Computed values

r2SCAN meta-GGA predicts that CuInSi₂O₆ (R32, no. 155) has a V/N of 8.8 Å3/atom.
PET-OMat-S (machine-learned potential) predicts that CaAuInGa (C2/m) (at 1.5 GPa) has a V/N of 21.9 Å3/atom.
GGA-PBEsol gives Sr₄HfPbO₈ (P2/m, no. 10) a V/N of 15.0 Å3/atom.
mBEEF predicts that BeAg₂GeS₄ (I4̄, no. 82) has a V/N of 19.9 Å3/atom.
GGA-PBEsol gives Sr₂HfS₄ (I4/mmm, no. 139) a V/N of 25.1 Å3/atom.
r2SCAN+D3(BJ) gives vacancy-ordered double perovskite Cs2ZrBr6 (Fm-3m) a V/N of 35.4 Å3/atom.
r2SCAN meta-GGA predicts that Ag₃Tl₂BiO₆ (C2/m, no. 12) has a V/N of 16.9 Å3/atom.
GGA-PBEsol predicts that BeCd₄Se₅ (I4̄, no. 82) has a V/N of 25.3 Å3/atom.